Crystal; Case; Functional; Remark; Result
gas-phase reaction SiCl3(CH2CH2CH3) + Si(NH2)4 → Si(NH2)3(NHSiCl2(CH2CH2CH3)) + HCl; "second reactant: a molecular model of an amino group; surface modeled: silicon nitride"; ωB97M-V//ωB97X-D3(BJ); not checked against measurements; TS enthalpy at 298 K relative to separated reactants (singlet pathway, step 2 of 2) -6.4 kJ mol⁻¹
Ge-doped 4H-SiC (P6₃mc, 3.0×10²¹ cm⁻³, 6.25% of Si sites substituted); ordered array of neutral impurities on hexagonal (h) sites, 4 nearest-neighbor C, pure host's r2SCAN lattice, local symmetry 3m, spin-orbit coupling neglected; HSE06 on r²SCAN geometries; "not checked against measurements; another form is close in energy, and other methods may prefer it"; number of free carriers per dopant atom in the host bands 0.00